DFT results

formula; symmetry; case; theory; remark; ω_max(Γ) [cm-1]
YGa2; P6/mmm; -0.75% biaxial strain in the (11-20) plane; PET-OMAD-S (machine-learned potential); without LO-TO splitting; 279